| formula | space group | functional | compression modulus [GPa] |
|---|---|---|---|
| VInO3 (vanadium indium oxide) | No. 194 | MACE-MPA-0 (machine-learned potential) | 157 |
| CdHg2STe2 | No. 119 | DFT (PBEsol) | 46 |
| Ta-Mo-Pt compound Ta2MoPt | No. 123 | MACE-MPA-0 (machine-learned potential) | 239 |
| MoCu2 | I4/mmm | SG4 | 203 |